oxidative addition (OA) of gaseous NH₃ to gaseous Rh(acac)(CO) giving gaseous RhH(acac)(NH₂)(CO), acac: acetylacetonate; transition-state theory with Eckart tunneling on ωB97M-V//ωB97X-D3(BJ) (remark: this method missed its lab check on rates; may be far slower at low pressure; the pair may be trapped as a complex); log10 of the high-pressure-limit rate constant (cm³ molecule⁻¹ s⁻¹) at 100 °C: -14.5; log10 of the high-pressure-limit rate constant (cm³ molecule⁻¹ s⁻¹) at 200 °C: -14.3; log10 of the high-pressure-limit rate constant (cm³ molecule⁻¹ s⁻¹) at 300 °C: -14.2; log10 of the high-pressure-limit rate constant (cm³ molecule⁻¹ s⁻¹) at 400 °C: -14.0
the gas-phase reaction HfCpCl3 + SiF(OH)(OSiH3)2 → Hf(OSiF(OSiH3)2)CpCl2 + HCl, second reactant: a molecular model of a silanol beside a fluoride; surface modeled: silica; transition-state theory with Eckart tunneling on PBE0-D3(BJ)//ωB97X-D3(BJ) (remark: not checked against measurements; overstated, as the saddle lies below the reactants); log10 of the high-pressure-limit rate constant (cm³ molecule⁻¹ s⁻¹) at 100 °C: -17.5; log10 of the high-pressure-limit rate constant (cm³ molecule⁻¹ s⁻¹) at 200 °C: -17.6; log10 of the high-pressure-limit rate constant (cm³ molecule⁻¹ s⁻¹) at 300 °C: -17.6; log10 of the high-pressure-limit rate constant (cm³ molecule⁻¹ s⁻¹) at 400 °C: -17.6
CrO₂Cl₂ + Al(CH₃)₃ → CrO₂(CH₃)Cl + Al(CH₃)₂Cl (gas-phase ligand exchange); transition-state theory with Eckart tunneling on ωB97M-V//ωB97X-D3(BJ) (remark: not checked against measurements); log10 of the high-pressure-limit rate constant (cm³ molecule⁻¹ s⁻¹) at 100 °C: -17.4; log10 of the high-pressure-limit rate constant (cm³ molecule⁻¹ s⁻¹) at 200 °C: -17.0; log10 of the high-pressure-limit rate constant (cm³ molecule⁻¹ s⁻¹) at 300 °C: -16.7; log10 of the high-pressure-limit rate constant (cm³ molecule⁻¹ s⁻¹) at 400 °C: -16.4
protonolysis reaction PtCl₂(CO)₂ + CH₃CH(CH₃)OH → Pt(CH₃CH(CH₃)O)Cl(CO)₂ + HCl in the gas phase; transition-state theory with Eckart tunneling on PBE0-D3(BJ)//ωB97X-D3(BJ) (remark: the same calculation in ωB97M-V missed its lab check on rates); log10 of the high-pressure-limit rate constant (cm³ molecule⁻¹ s⁻¹) at 100 °C: -28.4; log10 of the high-pressure-limit rate constant (cm³ molecule⁻¹ s⁻¹) at 200 °C: -25.7; log10 of the high-pressure-limit rate constant (cm³ molecule⁻¹ s⁻¹) at 300 °C: -24.0; log10 of the high-pressure-limit rate constant (cm³ molecule⁻¹ s⁻¹) at 400 °C: -22.8
GeCl₄ + SiH₂Cl₂ → GeHCl₃ + SiHCl₃ (gas-phase ligand exchange); transition-state theory with Eckart tunneling on ωB97M-V//ωB97X-D3(BJ) (remark: not checked against measurements); log10 of the high-pressure-limit rate constant (cm³ molecule⁻¹ s⁻¹) at 100 °C: -38.7; log10 of the high-pressure-limit rate constant (cm³ molecule⁻¹ s⁻¹) at 200 °C: -33.7; log10 of the high-pressure-limit rate constant (cm³ molecule⁻¹ s⁻¹) at 300 °C: -30.4; log10 of the high-pressure-limit rate constant (cm³ molecule⁻¹ s⁻¹) at 400 °C: -28.1
BBr₃ + SiH₃N(CH₃)₂ → BBr₂N(CH₃)₂ + SiH₃Br (gas-phase ligand exchange); transition-state theory with Eckart tunneling on r2SCAN-D4//ωB97X-D3(BJ) (remark: not checked against measurements; overstated, as the saddle lies below the reactants); log10 of the high-pressure-limit rate constant (cm³ molecule⁻¹ s⁻¹) at 100 °C: -12.5; log10 of the high-pressure-limit rate constant (cm³ molecule⁻¹ s⁻¹) at 200 °C: -13.2; log10 of the high-pressure-limit rate constant (cm³ molecule⁻¹ s⁻¹) at 300 °C: -13.7; log10 of the high-pressure-limit rate constant (cm³ molecule⁻¹ s⁻¹) at 400 °C: -14.0
IrH(CO)₄ + SiH₂Cl₂ → IrCl(CO)₄ + SiH₃Cl (gas-phase ligand exchange); transition-state theory with Eckart tunneling on ωB97M-V//ωB97X-D3(BJ) (remark: not checked against measurements; part of the path wasn't followed, so the barrier may be higher); log10 of the high-pressure-limit rate constant (cm³ molecule⁻¹ s⁻¹) at 100 °C: -38.5; log10 of the high-pressure-limit rate constant (cm³ molecule⁻¹ s⁻¹) at 200 °C: -33.4; log10 of the high-pressure-limit rate constant (cm³ molecule⁻¹ s⁻¹) at 300 °C: -30.0; log10 of the high-pressure-limit rate constant (cm³ molecule⁻¹ s⁻¹) at 400 °C: -27.6
gas-phase reaction WF₆ + HI → WF₅I + HF; transition-state theory with Eckart tunneling on CCSD(T)//ωB97X-D3(BJ) (remark: the same calculation in ωB97M-V missed its lab check on rates; part of the path wasn't followed, so the barrier may be higher; its basis overbinds saddles with such heavy atoms, so the barrier is probably too low); log10 of the high-pressure-limit rate constant (cm³ molecule⁻¹ s⁻¹) at 100 °C: -30.4; log10 of the high-pressure-limit rate constant (cm³ molecule⁻¹ s⁻¹) at 200 °C: -26.6; log10 of the high-pressure-limit rate constant (cm³ molecule⁻¹ s⁻¹) at 300 °C: -24.2; log10 of the high-pressure-limit rate constant (cm³ molecule⁻¹ s⁻¹) at 400 °C: -22.4
gas-phase reaction CH3CH2OH + cyclo[NHSiH2NHSiH2] → CH3CH2OSiH2NHSiH2NH2, second reactant: a molecular model of a silazane ring of two Si; surface modeled: silicon nitride; transition-state theory with Eckart tunneling on PW6B95-D3(BJ)//ωB97X-D3(BJ) (remark: not checked against measurements; a structure keeps a stray imaginary mode); log10 of the high-pressure-limit rate constant (cm³ molecule⁻¹ s⁻¹) at 100 °C: -20.2; log10 of the high-pressure-limit rate constant (cm³ molecule⁻¹ s⁻¹) at 200 °C: -19.1; log10 of the high-pressure-limit rate constant (cm³ molecule⁻¹ s⁻¹) at 300 °C: -18.4; log10 of the high-pressure-limit rate constant (cm³ molecule⁻¹ s⁻¹) at 400 °C: -17.9
the gas-phase oxidative addition Ir(acac)(CO)2 + N2H4 → Ir(acac)(NH2)2(CO)2, acac: acetylacetonate; transition-state theory with Eckart tunneling on r2SCAN-D4//ωB97X-D3(BJ) (remark: the same calculation in ωB97M-V missed its lab check on rates; spin-contaminated; may be far slower at low pressure); log10 of the high-pressure-limit rate constant (cm³ molecule⁻¹ s⁻¹) at 100 °C: -37.4; log10 of the high-pressure-limit rate constant (cm³ molecule⁻¹ s⁻¹) at 200 °C: -32.5; log10 of the high-pressure-limit rate constant (cm³ molecule⁻¹ s⁻¹) at 300 °C: -29.2; log10 of the high-pressure-limit rate constant (cm³ molecule⁻¹ s⁻¹) at 400 °C: -26.9
gas-phase reaction Hf(CH3O)3Cp + cyclo[CH2SiH2CH2SiH2] → Hf(CH2SiH2CH2SiH2OCH3)(CH3O)2Cp, second reactant: a molecular model of a carbosilane ring of two Si; surface modeled: a low-k organosilicate; transition-state theory with Eckart tunneling on r2SCAN-D4//ωB97X-D3(BJ) (remark: not checked against measurements); log10 of the high-pressure-limit rate constant (cm³ molecule⁻¹ s⁻¹) at 100 °C: -24.4; log10 of the high-pressure-limit rate constant (cm³ molecule⁻¹ s⁻¹) at 200 °C: -22.9; log10 of the high-pressure-limit rate constant (cm³ molecule⁻¹ s⁻¹) at 300 °C: -21.8; log10 of the high-pressure-limit rate constant (cm³ molecule⁻¹ s⁻¹) at 400 °C: -21.0
gas-phase silylation Mo(CH2CHCH2)Cp(CO)2 + Si2H6 → Mo(SiH3)Cp(CO)2 + SiH3CH2CHCH2; transition-state theory with Eckart tunneling on ωB97M-V//ωB97X-D3(BJ) (remark: not checked against measurements); log10 of the high-pressure-limit rate constant (cm³ molecule⁻¹ s⁻¹) at 100 °C: -41.8; log10 of the high-pressure-limit rate constant (cm³ molecule⁻¹ s⁻¹) at 200 °C: -36.3; log10 of the high-pressure-limit rate constant (cm³ molecule⁻¹ s⁻¹) at 300 °C: -32.6; log10 of the high-pressure-limit rate constant (cm³ molecule⁻¹ s⁻¹) at 400 °C: -30.0